Simulation summary

| Compound | Symmetry | System | Functional | Valence band maximum below the vacuum level [eV] |
|---|---|---|---|---|
| MgCaTe2 | P3m1 | (11-20) slab, t_film = 7.1 Å | GGA-PBE | 4.62 |
| Al2PAs | P3m1 | (11-20) surface, 3.9 Å film | PBE+D4 | 5.89 |